Q: What does r2SCAN give for ScNi2Ge3 (I4/mmm)?
A: The reflectivity (450 nm) is 51 %, the reflectivity (550 nm) is 52 %, the reflectivity (633 nm) is 52 % and the reflectivity (650 nm) is 52 %.

Q: What does r2SCAN give for Sc3Ir4Al8 (Fm-3m)?
A: The reflectivity (450 nm) is 42 %, the reflectivity (550 nm) is 41 %, the reflectivity (633 nm) is 41 % and the reflectivity (650 nm) is 40 %.